Computed values

According to rev-vdW-DF2, Ta((CH3)3CN)(CH3NCH2)(N(CH3)2)2 adsorbed on Al-terminated Al3Ta(110) has a d<sub>min</sub>(Ta–Al), adsorbate Ta to surface Al of 2.91 Å, a shortest Ta-Ta bond length at the adsorbate/surface interface of 2.99 Å, a d<sub>min</sub>(C–Al), adsorbate C to surface Al of 2.09 Å, a d<sub>min</sub>(N–Al), adsorbate N to surface Al of 1.98 Å, an internal Ta-C bond length of the adsorbate of 2.75 Å and a max. Ta-N bond length (adsorbate) of 2.31 Å.

At the ωB97X-D3(BJ) level, gaseous SnHI2 (name: hydridodiiodotin) shows a zero-point vibrational energy (ZPVE) of 0.206 eV.

According to r²SCAN-D4//ωB97X-D3(BJ), the gas-phase dissociative ionization e⁻ + CF3CH=CHF → CF3 + CHF=CH⁺ (rearranged) + 2 e⁻ (parent molecule: (E)-1,3,3,3-tetrafluoropropene) has a thermochemical reaction threshold ΔE(0 K) of 13.15 eV.

According to transition-state theory on r²SCAN+rVV10, the reaction [C4H12NSi]* + Ru(acac)2(CO)2 → [C4H12NSi]Ru(acac)2(CO)* + CO (Ru(acac)2(CO)2 = bis(acetylacetonato)dicarbonylruthenium) at a full inhibitor layer of bis(dimethylamino)dimethylsilane (bound by SiMe2(NMe2)2 + H* → SiC4H12N* + C2H7N; 0.7 per nm²) on methylated a-SiO<sub>2</sub> (SiOCH model) with 2.8 Si-CH<sub>3</sub> and 1.4 OH per nm² (cell footprint 1.45 nm², gas pressure set to 10 Pa) (remark: not checked against measurements; one patch of a glass that a learned potential made; the slab may have a lower form; with estimated vibrations) has a log10 of the site-normalised net rate (s⁻¹) at 150 °C, parallel reactions not considered of -20.9, a log10 of the site-normalised net rate (s⁻¹) at 250 °C, parallel reactions not considered of -17.5 and a log10 of the site-normalised net rate (s⁻¹) at 350 °C, parallel reactions not considered of -15.2.

According to PBEsol at r²SCAN's lattice, a N<sub>i</sub> center in ordered Hf<sub>0.5</sub>Zr<sub>0.5</sub>O<sub>2</sub> (Pc) (polar o-phase, alternating Hf/Zr (001) layers, q = -1, 3-coordinate O site, defect point group C1) has a nitrogen–oxygen bond distance in the defect center of 1.461 Å.

At the r²SCAN ΔSCF on HSE06 geometries level, a Si atom (bonded to 1 O at 1.67 Å, 2 Si at 2.38 to 2.50 Å and 1 Ge at 2.46 Å; 1.3 Å from the defect's centre; 0.2 Å into the Si0.75Ge0.25 from the Si0.75Ge0.25/SiO2 interface at the channel's upper face) at an O vacancy (charge 0; at the Si0.75Ge0.25/SiO2 interface at the channel's upper face) in a stack of HfO<sub>2</sub>/SiO<sub>2</sub> bilayer on (001)-oriented Si<sub>0.75</sub>Ge<sub>0.25</sub> epitaxially strained to the Si lattice (remark: atoms' shifts narrowly missed their lab check; one small model of the interface; the alloy is an ordered stand-in; the frozen core made Si's shifts 12% too large in test molecules) shows a Si 2p core-level shift (CLS) referenced to the same atom in the defect-free cell of -0.69 eV.

At the PBE0-D3(BJ)//ωB97X-D3(BJ) level, the gas-phase dissociative ionization e⁻ + MoCpH → MoH + Cp⁺ + 2 e⁻ (remark: not checked against measurements; a ground state's spin is unsure) shows a thermochemical reaction threshold ΔE(0 K) of 11.19 eV.

At the r²SCAN level, NiAl (Pm-3m) (under a constant hydrostatic tension of 2 GPa, in tension along [111], other stresses relaxed, stress and strain counted from the hydrostatic state) shows an effective elastic modulus of the slowest sound wave at tensile strain ε = 10% of 20.6 GPa.